{"compound": "Ga₂O₃ in the amorphous phase", "system": "Ga atom (neighbours O at 1.85, 1.86 and 1.88 Å; H at 1.59 Å; nearest metal Ga at 3.03 Å; 1.59 Å from the defect) at an O vacancy holding one H (charge -1; as H on metal; the missing O was bonded to 3 Ga; nearest metals Ga at 1.3 Å, Ga at 1.8 Å, Ga at 2.5 Å, Ga at 3.0 Å and Ga at 3.1 Å)", "method": "r2SCAN", "remark": "such values missed their lab check; a learned potential made the glass; metals trap two of the electrons, and in HSE06 such forms are almost never as stable as charge +1", "⁷¹Ga quadrupolar coupling constant C_Q [MHz]": 21.9, "quadrupole asymmetry parameter η": 0.36}
{"compound": "a-InGaZnO₄ obtained at a quenching rate of 270 K ps⁻¹", "system": "Ga atom (bonded to 4 O; 3.81 Å from the defect) at interstitial H (charge -1; as a hydroxyl; nearest metals Ga at 2.5 Å, Zn at 2.6 Å, Zn at 2.7 Å, In at 2.7 Å and Zn at 2.8 Å)", "method": "HSE06 on r2SCAN geometries", "remark": "such values missed their lab check; a learned potential made the glass; it may ionize in a larger cell; metals trap two of the electrons, and in HSE06 such forms are almost never as stable as charge +1; includes a lasting rearrangement of the glass", "⁷¹Ga quadrupolar coupling constant C_Q [MHz]": 22.9}
{"compound": "amorphous Ga-Zn oxide (Ga:Zn = 5:1)", "system": "Ga atom (bonded to 4 O; 3.51 Å from the defect) at an O vacancy holding one H (charge +1; as H on metal; the missing O was bonded to 2 Ga and 2 Zn; nearest metals Ga at 1.9 Å, Zn at 2.0 Å, Zn at 2.3 Å, Ga at 2.4 Å and Ga at 3.2 Å)", "method": "HSE06 on r2SCAN geometries", "remark": "such values missed their lab check; a learned potential made the glass", "⁷¹Ga quadrupolar coupling constant C_Q [MHz]": 15.6}
{"compound": "amorphous In-Ga-Zn oxide (In:Ga:Zn = 4:2:3)", "system": "Ga atom (bonded to 4 O at 1.81 to 1.92 Å) (the lower in coupling of 2 such), defect-free, quenched sample 4", "method": "r2SCAN with semicore states", "remark": "such values missed their lab check; a learned potential made the glass", "⁷¹Ga quadrupolar coupling constant C_Q [MHz]": 20.1}
{"compound": "amorphous In-Ga oxide (In:Ga = 1:2)", "system": "Ga atom (bonded to 4 O; to 5 O without the defect; 3.72 Å from the defect) at an O vacancy (charge 0; the missing O was bonded to 2 In and 2 Ga; nearest metals Ga at 1.8 Å, In at 1.8 Å, Ga at 2.2 Å, In at 2.8 Å and Ga at 3.5 Å)", "method": "r2SCAN", "remark": "such values missed their lab check; a learned potential made the glass; includes a lasting rearrangement of the glass", "⁷¹Ga quadrupolar coupling constant C_Q [MHz]": 16.8, "quadrupole asymmetry parameter η": 0.77}
{"compound": "a-In-Ga-O (cation ratio In:Ga = 1:5)", "system": "Ga atom (neighbours O at 1.88, 1.90, 1.98 and 2.01 Å; H at 1.67 Å; nearest metal Ga at 2.95 Å; 1.67 Å from the defect) at an O vacancy holding one H (charge -1; as H on metal; the missing O was bonded to 1 In and 3 Ga; nearest metals Ga at 1.5 Å, Ga at 2.1 Å, Ga at 2.1 Å, In at 2.3 Å and In at 3.5 Å)", "method": "LAK on r2SCAN geometries", "remark": "such values missed their lab check; a learned potential made the glass; metals trap two of the electrons, and in HSE06 such forms are almost never as stable as charge +1", "⁷¹Ga quadrupolar coupling constant C_Q [MHz]": 17.1, "quadrupole asymmetry parameter η": 0.22}
{"compound": "amorphous In-Ga-Zn oxide (In:Ga:Zn = 1:3:6)", "system": "Ga atom (with a share of the trapped electrons; neighbours O at 1.91, 1.92 and 1.96 Å; nearest metal Zn at 2.49 Å; 1.54 Å from the defect) at an O vacancy holding one H (charge -1; as H on metal; the missing O was bonded to 1 Ga and 2 Zn; nearest metals Ga at 1.5 Å, Zn at 1.7 Å, Zn at 1.8 Å, Zn at 2.7 Å and Ga at 3.3 Å)", "method": "LAK on r2SCAN geometries", "remark": "such values missed their lab check; a learned potential made the glass; metals trap two of the electrons, and in HSE06 such forms are almost never as stable as charge +1", "⁷¹Ga quadrupolar coupling constant C_Q [MHz]": -24.3, "quadrupole asymmetry parameter η": 0.36}
{"compound": "amorphous Ga-Zn oxide (Ga:Zn = 1:1)", "system": "Ga atom (bonded to 4 O; 3.26 Å from the defect) at interstitial H (charge -1; as a hydroxyl; nearest metals Ga at 2.4 Å, Zn at 2.4 Å, Ga at 2.7 Å, Ga at 2.8 Å and Ga at 2.8 Å)", "method": "HSE06 on r2SCAN geometries", "remark": "such values missed their lab check; a learned potential made the glass; metals trap two of the electrons, and in HSE06 such forms are almost never as stable as charge +1; includes a lasting rearrangement of the glass", "⁷¹Ga quadrupolar coupling constant C_Q [MHz]": 12.7}